DFT results

Sc2MoC3 in C2/m was studied in DFT (r2SCAN), where its magnetic moment equals 0.00 μB per atom. Sr2V3O9 in #9 was studied in r²SCAN+U, where its B0 equals 90 GPa. Within AMSET without the carriers' screening of phonons (r²SCAN's bands fitted to HSE06's, with spin-orbit coupling), LuCoTe in #216 (temperature: 300, bands: hse06, carriers: holes, doping: 19) is found to have a p-type Seebeck coefficient S (10¹⁹ cm⁻³, 300 K, AMSET) of 280 uV/K, an AMSET-calculated p-type power factor maximized over carrier concentration at 300 K of 31.0 μW/(cm K²), a peak thermoelectric power factor (PF) for holes along the most favorable axis calculated with AMSET at 300 K of 31.0 μW/(cm K²), a best-to-worst-axis S²σ ratio at 300 K from AMSET, at the hole concentration that maximises the best-axis S²σ of 1.0 and a figure of merit zT at 300 K and optimal hole doping, using an assumed value of κl of 0.53. CoV2O6 in Pbcn was studied in r²SCAN+U, where its E_form equals -2.12 eV/atom. Within r²SCAN+U+rVV10, Cu2BeO3 in Pmmn is found to have a calculated direct band gap of 0.46 eV. gamma-Sr3WO6 was studied in r²SCANh (remark: without LO-TO splitting), where its highest optical phonon frequency at Γ equals 852 cm^-1. Within r²SCAN, averaged at 300 K, over all directions, Sn2Ge2SeS3 in #6 is found to have an average hole effective mass of 0.43 m₀. Within DFT (r2SCAN), Ta6WMnFe8Sb8 in #216 is found to have a theoretical density of 11.09 g/cc, an energy of cohesion of 4.95 eV/atom and a density of states at the Fermi energy of 0.395 per eV per atom.